DFT results

## Mg5Ir6Si [#71]
r2SCAN results
resistivity × MFP, worst axis: 11.5 ×10⁻¹⁶ Ω m²